{"formula": "SZn", "sg": "P6_3mc", "case": "deformation-type intrinsic stacking fault (I2) on (0001), image separation of 50 Å", "xc": "HSE06 on r2SCAN geometries", "computed band gap without the fault [eV]": 3.443}
{"formula": "SiCl adlayer on the Mo/Si-terminated (110) surface of tetragonal MoSi2", "case": "supercell area of 1.25 nm²", "xc": "rev-vdW-DF2", "remark": "not checked against measurements", "mean formation energy per adsorbate (0.8 per nm², against SiH4(g), HCl(g) and H2(g)) [eV]": -1.57, "mean formation energy per adsorbate (3.2 per nm², against SiH4(g), HCl(g) and H2(g)) [eV]": -1.59, "mean formation energy per adsorbate (5.6 per nm², against SiH4(g), HCl(g) and H2(g)) [eV]": -1.60, "mean formation energy per adsorbate (7.2 per nm², against SiH4(g), HCl(g) and H2(g)) [eV]": -1.55, "mean formation energy per adsorbate (8.0 per nm², against SiH4(g), HCl(g) and H2(g)) [eV]": -1.52}
{"formula": "gas-phase reaction HfCp2Me2 → HfCpMe2 + Cp", "xc": "PBE0-D3(BJ)", "remark": "not checked against measurements", "bond dissociation enthalpy at 298 K [kJ/mol]": 424.2, "reaction entropy at 298 K and 1 bar [J/(mol K)]": 244}
{"formula": "2H-MoSe2", "case": "Mg interstitial (Mg_i), μ_i = μ_i(pure element) for every species", "xc": "HSE", "remark": "a lower state may be missing; not checked against measurements", "formation energy with Fermi level in mid gap [eV]": 0.49, "most stable charge with Fermi level in mid gap [e]": 2, "formation energy with Fermi level at valence band top (charge +2) [eV]": -0.92, "formation energy with Fermi level at valence band top (charge +1) [eV]": 0.07, "formation energy with Fermi level at valence band top (charge 0) [eV]": 1.27}
{"formula": "Ni3Si", "sg": "Pm-3m", "case": "Si-site vacancy (VSi)", "xc": "r²SCAN", "remark": "this method missed its lab check on diffusion in compounds; uses lower magnetic states in which it wasn't relaxed", "effective formation energy (stoichiometric crystal at 300 °C) [eV]": 2.03}
{"formula": "extra cobalt atom in a borosilicate glass with four B to 15 Si atoms", "case": "mean of per-cell minimum-energy sites", "xc": "r²SCAN", "remark": "not checked against measurements; the glass is a bond-switching model", "transition level above valence band (+2/+1) [eV]": 1.67, "transition level above valence band (+1/0) [eV]": 4.01, "transition level above valence band (0/-1) [eV]": 4.65}
{"formula": "a shorted capacitor of wurtzite AlN (0001) between Si-ended CoSi2(111) electrodes", "case": "8 cation planes thick, fluorite-type CoSi2 strained to fit the film, abrupt single-domain model, planes counted from the interface that the polarization points away from", "xc": "r2SCAN+rVV10", "remark": "not checked against measurements; an electrode reconstructed", "density of states at the Fermi level in cation plane 1 [per eV per cation]": 0.0018, "density of states at the Fermi level in cation plane 2 [per eV per cation]": 0.00016, "density of states at the Fermi level in cation plane 3 [per eV per cation]": 1.6e-05, "density of states at the Fermi level in cation plane 4 [per eV per cation]": 4.3e-06, "density of states at the Fermi level in cation plane 5 [per eV per cation]": 5.9e-05, "density of states at the Fermi level in cation plane 6 [per eV per cation]": 0.00046}
{"formula": "amorphous Ga-Zn oxide (Ga:Zn = 2:1)", "case": "Ga atom (bonded to 4 O; 3.31 Å from the defect) at an O vacancy holding one H (charge +1; as H on metal; the missing O was bonded to 3 Ga; nearest metals Ga at 1.8 Å, Ga at 2.0 Å, Ga at 2.3 Å, Ga at 3.3 Å and Zn at 3.4 Å)", "xc": "LAK on r2SCAN geometries", "remark": "such values missed their lab check; a learned potential made the glass", "quadrupole coupling C_Q of ⁷¹Ga [MHz]": 18.5}
{"formula": "Cu", "sg": "Fm-3m", "case": "Fe on Cu's site at the extrinsic stacking fault on (111)", "xc": "PBEsol on r2SCAN geometries", "remark": "not checked against measurements", "segregation energy (on the site nearest the fault plane, negative if bound) [eV]": 0.004}
{"formula": "interstitial vanadium inside the layer in free-standing monolayer 2H-WS2", "xc": "rev-vdW-DF2", "remark": "the same atoms are lower as another defect; not checked against measurements", "formation energy when neutral (from bcc V) [eV]": 4.42}
{"formula": "gaseous ZrCl4(OH2)", "case": "name: aquatetrachlorozirconium", "xc": "binary-encounter-Bethe (BEB) theory on Hartree-Fock orbitals with an ωB97M-V threshold", "remark": "not checked against measurements; Hartree-Fock's electronic state may differ from DFT's", "total electron-impact ionization cross section at 12 eV [Å²]": 0.166, "total electron-impact ionization cross section at 15 eV [Å²]": 1.92, "total electron-impact ionization cross section at 20 eV [Å²]": 6.35, "total electron-impact ionization cross section at 30 eV [Å²]": 12.1, "total electron-impact ionization cross section at 50 eV [Å²]": 16.8, "total electron-impact ionization cross section at 70 eV [Å²]": 17.9}
{"formula": "CH3NH2 adsorbed on Al-terminated Al3Ti(110)", "xc": "RPBE//rev-vdW-DF2", "remark": "the same calculation in rev-vdW-DF2 missed its lab check on binding energies", "harmonic free energy of adsorption at 10 Pa (200 °C) [eV]": 0.67, "harmonic free energy of adsorption at 10 Pa (300 °C) [eV]": 0.91, "harmonic free energy of adsorption at 10 Pa (400 °C) [eV]": 1.15}